Computed values

L12 Pd3Fe(111) surface, 9.0 Å film by GGA-PBE -> computed band gap 0.0 eV [observed: bulk Pd3Fe (Pm-3m): band gap 0 eV (a metal, no gap)]
NaBi [P4/mmm], (110) surface, 12.2 Å film by GGA-PBE -> mean distance to the nearest neighbour 3.373 Å, distance between the film's outermost nuclei 10.36 Å, shortest distance between two atoms 3.285 Å
InAl3N4 [P3m1], (11-20) surface, 8.0 Å film by GGA-PBE (remark: doubtful: it includes the strain energy of another functional's geometry) -> surface energy 1.6 J/m2
ordered W0.4Mo0.6 [C2/m, no. 12], neutral molybdenum vacancy (VMo) (site 2 of 2), 25-atom cell, W-rich by PET-MAD-S 1.6 (machine-learned potential) -> formation energy 3.1 eV
Zintl phase sodium thallide(001) surface, 3.7 Å film by GGA-PBE (remark: doubtful: it includes the strain energy of another functional's geometry) -> surface energy 0.3 J/m2
Hf2Zr2C3N [R-3m], (11-20) surface, 4.9 Å film by GGA-PBEsol -> mean distance to the nearest neighbour 2.234 Å, distance between the film's outermost nuclei 3.241 Å, shortest distance between two atoms 2.192 Å
AlIn2P2As [Cm] by GGA-PBEsol -> electron effective mass 0.08 m_e
ordered Ge0.4Si0.6 [C2/m, no. 12], germanium-site indium (InGe) (next to 1 Ge and 3 Si), 1 in 12 by GGA-PBEsol (remark: doubtful) -> substitution energy 0.9 eV
NiVSi(110) surface [F-43m, no. 216], 5.7 Å film by PET-OMat-S (machine-learned potential) -> surface energy 2.1 J/m2
WNbSe3Te [P3m1, no. 156], niobium-site tantalum (TaNb), 1 in 4 by r²SCAN (remark: doubtful: it includes the strain energy of another functional's geometry) -> substitution energy 0.2 eV
wurtzite AlN [P63mc], Ga substituting for Al, 1 in 18 by GGA-PBEsol -> lattice constant a 3.117 Å, lattice constant c 4.997 Å, mean distance from the doped site to its 4 nearest neighbours 1.943 Å, change in volume per atom 0.488 %
Co3S4 (tricobalt tetrasulfide) [I4_1/amd, no. 141], cobalt-site zinc (ZnCo) (4-fold site), 1 in 12 by GGA-PBE -> lattice constant a 6.634 Å, lattice constant c 9.375 Å, mean distance from the doped site to its 4 nearest neighbours 2.307 Å, change in volume per atom 3.014 %
GaIn2SbAs2 [P3m1, no. 156], neutral gallium-on-indium antisite defect (GaIn) (site 1 of 4), 48-atom cell, from the pure elements by BLYP (remark: doubtful: it includes the strain energy of another functional's geometry) -> formation energy -0.2 eV
Sb3GaSe4Te2, neutral antimony-on-tellurium antisite defect (SbTe) (site 2 of 2) in a sheet, 20-atom cell by r²SCAN (remark: doubtful) -> work function 5.0 eV
NbZr4N5 [C2/m, no. 12] by LAK (remark: doubtful: it includes the strain energy of another functional's geometry) -> formation energy -1.7 eV/atom
ordered In0.6Ga0.4As0.8Sb0.2 [Imm2, no. 44] by r²SCAN (remark: doubtful: so small a gap may close between the k-points) -> computed band gap 0.0 eV